At the GGA-PBEsol level, ScMnSe3 (Pnma) shows a formation energy per atom of -1.0 eV atom⁻¹.